Simulation summary

crystal; system; method; remark; core-level Co 2p3/2 binding energy (from the Fermi level, calibrated to one measured line) [eV]
bare CoSi2(111), ending in a Si-Co-Si trilayer; "surface Co atom (bonded to 7 Si, and to Br of the adsorbate; 0.5 Å below the adsorbate-free surface's top heavy atom; one of 2 alike) beside reacted Br2 (split into 2 × Br (on Co and Si)), coverage 0.91 per nm²"; PBEsol ΔSCF on r²SCAN+rVV10 geometries; "its lab check passed, but had no case like this; its calibration, in a metal, may not carry over; other products may be lower"; 778.30
clean Co(0001) surface; "surface Co atom (bonded to 9 Co, and to Cl of the adsorbate; level with the adsorbate-free surface's top heavy atom; one of 2 alike) beside reacted ClF3 (split into Cl (on Co) and 3 × F (on Co)), θ = 1.19 nm⁻²"; PBEsol ΔSCF on r²SCAN+rVV10 geometries; "its lab check passed, but had no case like this; its calibration, in a metal, may not carry over; other products may be lower; about the mean of a spin-split line"; 778.09